Simulation summary

C12H20N2O in P2_1, No. 4 | r2SCAN+rVV10 | mean Bader charge (C) 0.15 e | mean Bader charge (H) 0.09 e | mean Bader charge (O) -1.20 e | mean Bader charge (N) -1.19 e
MgIBr in C2/m, No. 12 | r2SCAN+rVV10 | elastic constant (C46) -5.4 GPa
AgSbSe2 in C2/c | r2SCAN shifted to the HSE06 gap | refractive index at long wavelengths 4.46 | electronic permittivity 19.9 | refractive index at 589 nm 4.93 | birefringence at long wavelengths 0.991 | birefringence at 589 nm 2.331 | onset of direct absorption at 1 per μm 0.51 eV
Ba2CuO2Cl in R-3m, No. 166 | r²SCAN | electron effective mass 1.30 m_e